## Ge3Si (P-4m2), +4.5% shear strain between [100] and [001]
PET-OMat-S (machine-learned potential) results
lowest optical phonon frequency at Γ (imaginary shown as negative): 85.72 1/cm

## CdPbAsCl (P3m1, no. 156), at 4.5 GPa
DFT (LDA) results
D(E) averaged from about 0.2 eV below to about 0.2 eV above EF: 0.196 states/eV per atom